DFT results

## tungsten vacancy close to the a-HfO2/ML-WS2 interface, 3.1 Å into monolayer WS2 from interface 2, site bonded to 6 S
r2SCAN+rVV10 results
remark: one site in one model; one charge is only metastable; the carrier is trapped on other atoms nearby; not converged with the cell's size; the same calculation in HSE06 missed its lab check
E(-3/-4) − E_v, 1L-WS2: 2.05 eV